| Compound | Symmetry | Theory | Result |
|---|---|---|---|
| NH4FePO4·H2O | Pc | r2SCAN+U+rVV10 | max. atomic-sphere spin moment ms 3.43 μ_B; E(best non-AM order) − E(best AM order) -0.6 meV per magnetic atom |
| Sr2EuAsCl3 | P4/mmm | r2SCAN+rVV10 | max. atomic-sphere spin moment ms 6.88 μ_B |